{"compound": "(C4H8O2)(Cl2)", "space_group": "C2/m", "method": "DFT-r2SCAN", "theoretical density [g cm⁻³]": 1.54, "ΔE vs. competing phases [meV atom⁻¹]": 311, "cohesive energy [eV atom⁻¹]": 3.90}